Computed values

* an O vacancy near the interface of amorphous Al2O3 on amorphous SiO2, 0.5 Å into the amorphous Al2O3 from interface 2: TASK (remark: one site in one model; a metastable level in HSE06; includes a wider rearrangement of the stack; the same calculation in HSE06 missed its lab check) trap energy E_T − E_V for the +1/0 transition, with respect to the a-Al₂O₃ valence band 2.41 eV